Q: What does r2SCAN+SOC give for NpSi (Cmcm, no. 63)?
A: The DOS within ~0.2 eV of E_F is 1.960 states/eV per atom.

Q: What does r2SCAN+D3(BJ)+SOC give for the (11-20) facet of IrB3 (P-6m2, no. 187) (8.7 Å thick)?
A: The DOS within ~0.2 eV of E_F is 0.376 states/eV per atom.

Task: estimate the r²SCAN result for the (100) facet of CsNaSb (I4/mmm, no. 139) (8.2 Å thick).
Answer: DOS within ~0.2 eV of E_F 0.708 states/eV per atom

Q: What does r²SCAN give for the (10-10) surface of CoNiGe (P-62m) (22.8 Å film)?
A: The DOS within ~0.2 eV of E_F is 0.663 states/eV per atom, the near-E_F spin polarization is -42.63 % and the largest local magnetic moment (spin contribution) is 1.697 μ_B.

Task: estimate the TM result for a sheet of 1T-cobalt diselenide (2-layer slab).
Answer: DOS within ~0.2 eV of E_F 0.655 states/eV per atom

Q: What does MS-PBEl give for the (100) facet of marcasite-type nickel diselenide (4.8 Å thick)?
A: The DOS within ~0.2 eV of E_F is 0.911 states/eV per atom.

Q: What does HSE12s give for the (11-20) facet of Mo2CoNiSi2 (R3m, no. 160) (7.7 Å thick)?
A: The DOS within ~0.2 eV of E_F is 0.613 states/eV per atom.

Q: What does PBEsol give for a (001) film of NbV2Ga2 (about 10 Å thick ({110} on the underlying tetragonal axes))?
A: The DOS within ~0.2 eV of E_F is 1.025 states/eV per atom, the near-E_F spin polarization is -1.63 % and the largest local magnetic moment (spin contribution) is 1.046 μ_B.

Q: What does HSE06 give for the (11-20) facet of MgSc4PdCu2 (R-3m, no. 166) (4.7 Å thick)?
A: The DOS within ~0.2 eV of E_F is 0.609 states/eV per atom.

Q: What does r2SCAN+SOC give for TiNbAlN (P-6m2)?
A: The DOS within ~0.2 eV of E_F is 0.426 states/eV per atom.

Task: estimate the r²SCAN result for the (110) facet of AuIn6Bi2 (P2/m, no. 10) (7.6 Å thick).
Answer: DOS within ~0.2 eV of E_F 0.342 states/eV per atom

Task: estimate the MS-PBEl result for the (0001) facet of Pd3In (P63/mmc, no. 194) (6.8 Å thick) (remark: doubtful).
Answer: DOS within ~0.2 eV of E_F 0.866 states/eV per atom